First-principles data

When gaseous TeEt2 (name: diethyltellurium) is calculated with binary-encounter-Bethe (BEB) theory on Hartree-Fock orbitals with an ωB97M-V threshold (remark: not checked against measurements), the total electron-impact ionization cross section at 8 eV is 0.144 Å², the total electron-impact ionization cross section at 10 eV is 0.965 Å², the total electron-impact ionization cross section at 12 eV is 2.06 Å², the total electron-impact ionization cross section at 15 eV is 3.87 Å², the total electron-impact ionization cross section at 20 eV is 7.51 Å² and the total electron-impact ionization cross section at 30 eV is 12.5 Å².
When gaseous Rh(C5Me5) (name: (pentamethylcyclopentadienyl)rhodium) is calculated with binary-encounter-Bethe (BEB) theory on Hartree-Fock orbitals with an ωB97M-V threshold (remark: not checked against measurements; Hartree-Fock's electronic state may differ from DFT's), the total electron-impact ionization cross section at 8 eV is 0.959 Å², the total electron-impact ionization cross section at 10 eV is 2.17 Å², the total electron-impact ionization cross section at 12 eV is 3.56 Å², the total electron-impact ionization cross section at 15 eV is 6.39 Å², the total electron-impact ionization cross section at 20 eV is 13.0 Å² and the total electron-impact ionization cross section at 30 eV is 22.2 Å².
We ran binary-encounter-Bethe (BEB) theory on Hartree-Fock orbitals with an ωB97M-V threshold on gaseous W(N2) (name: (dinitrogen)tungsten) (remark: not checked against measurements; its ionization threshold is unsure; Hartree-Fock's electronic state may differ from DFT's; a ground state's spin is unsure) and found that its total electron-impact ionization cross section at 8 eV is 0.254 Å², its total electron-impact ionization cross section at 10 eV is 0.959 Å², its total electron-impact ionization cross section at 12 eV is 2.06 Å², its total electron-impact ionization cross section at 15 eV is 3.42 Å², its total electron-impact ionization cross section at 20 eV is 5.01 Å² and its total electron-impact ionization cross section at 30 eV is 7.10 Å².
When gaseous Ir(EtCp)(C2H4)2 (name: (ethylcyclopentadienyl)bis(ethylene)iridium) is calculated with binary-encounter-Bethe (BEB) theory on Hartree-Fock orbitals with an ωB97M-V threshold (remark: not checked against measurements; Hartree-Fock's electronic state may differ from DFT's), the total electron-impact ionization cross section at 8 eV is 0.152 Å², the total electron-impact ionization cross section at 10 eV is 0.831 Å², the total electron-impact ionization cross section at 12 eV is 2.38 Å², the total electron-impact ionization cross section at 15 eV is 5.54 Å², the total electron-impact ionization cross section at 20 eV is 12.2 Å² and the total electron-impact ionization cross section at 30 eV is 22.3 Å².
When gaseous PdCp(NH2) (name: amido(cyclopentadienyl)palladium) is calculated with binary-encounter-Bethe (BEB) theory on Hartree-Fock orbitals with an ωB97M-V threshold (remark: not checked against measurements; Hartree-Fock's electronic state may differ from DFT's), the total electron-impact ionization cross section at 8 eV is 0.0890 Å², the total electron-impact ionization cross section at 10 eV is 0.736 Å², the total electron-impact ionization cross section at 12 eV is 1.67 Å², the total electron-impact ionization cross section at 15 eV is 3.40 Å², the total electron-impact ionization cross section at 20 eV is 7.09 Å² and the total electron-impact ionization cross section at 30 eV is 12.6 Å².
When gaseous Zr(OMe) (name: methoxozirconium) is calculated with binary-encounter-Bethe (BEB) theory on Hartree-Fock orbitals with an ωB97M-V threshold (remark: not checked against measurements; Hartree-Fock's electronic state may differ from DFT's), the total electron-impact ionization cross section at 8 eV is 1.26 Å², the total electron-impact ionization cross section at 10 eV is 2.57 Å², the total electron-impact ionization cross section at 12 eV is 3.64 Å², the total electron-impact ionization cross section at 15 eV is 4.99 Å², the total electron-impact ionization cross section at 20 eV is 6.78 Å² and the total electron-impact ionization cross section at 30 eV is 8.93 Å².
We ran binary-encounter-Bethe (BEB) theory on Hartree-Fock orbitals with an ωB97M-V threshold on gaseous LaCp2 (name: bis(cyclopentadienyl)lanthanum) (remark: not checked against measurements; Hartree-Fock's electronic state may differ from DFT's) and found that its total electron-impact ionization cross section at 8 eV is 3.01 Å², its total electron-impact ionization cross section at 10 eV is 4.72 Å², its total electron-impact ionization cross section at 12 eV is 6.83 Å², its total electron-impact ionization cross section at 15 eV is 9.45 Å², its total electron-impact ionization cross section at 20 eV is 14.5 Å² and its total electron-impact ionization cross section at 30 eV is 21.5 Å².
We ran binary-encounter-Bethe (BEB) theory on Hartree-Fock orbitals with an ωB97M-V threshold on gaseous AlMe(OAc) (name: (acetato)(methyl)aluminium) (remark: not checked against measurements) and found that its total electron-impact ionization cross section at 8 eV is 0.273 Å², its total electron-impact ionization cross section at 10 eV is 0.744 Å², its total electron-impact ionization cross section at 12 eV is 1.17 Å², its total electron-impact ionization cross section at 15 eV is 2.06 Å², its total electron-impact ionization cross section at 20 eV is 4.47 Å² and its total electron-impact ionization cross section at 30 eV is 8.33 Å².